At the DFT-PBE level, P replacing C (3-fold site) in TiAl3C3 (titanium aluminum carbide) (P63/mmc) (site fraction 1/18) shows a substitution energy of -0.09 eV.